| Crystal | Space group | Theory | Remark | Result |
|---|---|---|---|---|
| Rb2KIrO6 | Fm-3m | PBEsol | - | median energy of optical transitions 1.851 eV; VRH Poisson's ratio 0.315; v$_L$ (polycrystal) 3.641 km/s; polycrystalline shear wave velocity 1.893 km/s; Debye temperature from elastic constants 244.2 K |
| SrMg$_2$Bi$_2$ | I4/mmm | r2SCAN | - | median energy of optical transitions 2.958 eV |
| Ba$_2$AuInO$_4$ | P4/mmm | HSE06+BSE | - | median energy of optical transitions 6.550 eV |
| KCaSb | P4/nmm | r2SCAN | - | median energy of optical transitions 3.800 eV |
| silver metaniobate | P4mm | r2SCAN | - | median energy of optical transitions 6.070 eV |
| Be$_4$Te$_3$O | Amm2 | mBJ | doubtful: so small a gap may close between the k-points | median energy of optical transitions 5.735 eV |
| Sr$_3$Sc$_2$O$_5$Te | P4/mmm | M11-L | - | median energy of optical transitions 6.812 eV |
| Cs$_2$TiTeO$_6$ | Fm-3m | PBEsol | doubtful: two programs disagree under PBEsol | median energy of optical transitions 4.412 eV |
| GeBiO$_2$I | I4mm | r2SCAN | - | median energy of optical transitions 5.390 eV |